First-principles data

* monoclinic Pt2S2SeTe [P2_1/m]: r²SCAN+D3(BJ) (remark: doubtful) a-axis lattice constant 5.350 Å
* trigonal As2CdCuLa [P3m1]: r2SCAN a-axis lattice constant 4.292 Å, lattice constant c 7.297 Å, crystallographic density Dx 6.631 g cm⁻³, average nearest-neighbor distance ⟨dNN⟩ 2.681 Å
* PdNi4Cu4In3 [P3m1]: r2SCAN a-axis lattice constant 4.224 Å, lattice constant c 10.53 Å, crystallographic density Dx 9.593 g cm⁻³, average nearest-neighbor distance ⟨dNN⟩ 2.533 Å, distance from indium to the closest atom in its first coordination shell 2.484 Å, distance from indium to the furthest atom in its first coordination sphere 3.108 Å
* HBr [I4mm]: r²SCAN+D3(BJ) (remark: doubtful) a-axis lattice constant 4.126 Å
* rhombohedral Co4Ga2NiRu [R-3m]: r2SCAN a-axis lattice constant 4.064 Å, lattice constant c 19.88 Å, crystallographic density Dx 9.372 g cm⁻³, average nearest-neighbor distance ⟨dNN⟩ 2.447 Å
* SrNi2P2 [I4/mmm]: r2SCAN a-axis lattice constant 3.886 Å, lattice constant c 11.13 Å, crystallographic density Dx 5.275 g cm⁻³, average nearest-neighbor distance ⟨dNN⟩ 2.429 Å
* rhombohedral Ca3Pd8Pt [R-3m]: r2SCAN a-axis lattice constant 5.344 Å, lattice constant c 26.58 Å, crystallographic density Dx 8.840 g cm⁻³, average nearest-neighbor distance ⟨dNN⟩ 2.768 Å
* monoclinic CdPb3Sn2Te6 [C2/m], at 0.5 GPa: HSE06 a-axis lattice constant 19.63 Å, lattice parameter b 4.502 Å, lattice constant c 9.008 Å, crystallographic density Dx 7.462 g cm⁻³, average nearest-neighbor distance ⟨dNN⟩ 3.131 Å, distance from cadmium to the closest atom in its first coordination shell 3.056 Å